First-principles data

We ran r2SCAN on Ta5Au (space group Cmmm) and found that its a is 3.437 Å, its length of lattice vector b is 13.45 Å, its unit cell dimension c is 4.614 Å, its crystallographic density D$_x$ is 17.15 g/cm³, its mean nearest-neighbour (NN) spacing is 2.820 Å and its shortest interatomic distance d$_{min}$ is 2.817 Å.